isolated Ni atom on substrate-free 1T-SnS2 single layer with a cross-layer S vacancy pair on nearest-neighbour top and bottom sites | r2SCAN+rVV10 (remark: not checked against measurements) | ΔE‡ for passage through the sheet, relative to the landing site: 1.67 eV